Compound & Space group & Theory & Result \\
\hline
orthorhombic In$_2$SnO$_5$ & Cmcm, #63 & r²SCANh & static k value 10.0 \\
rhombohedral Pt$_2$Te$_2$Se & R$\bar{3}$m, #166 & HSE06 hybrid DFT & calculated energy band gap 0.00 eV \\
monoclinic Ga$_4$V$_2$O$_9$ & C2/m, #12 & r2SCAN meta-GGA & D$_{calc}$ 5.42 g/cm³; energy above the convex hull of competing phases 12 meV per atom; atomization energy per atom 5.35 eV/atom \\
monoclinic InIr$_2$O$_6$ & P2$_1$/m, #11 & r2SCAN meta-GGA & atomic volume 11.5 Å3/atom \\